MoPt2-type Pt2W, r2SCAN structure, axes a < b < c | PBEsol | mean Fermi velocity: 6.42 ×10⁵ m/s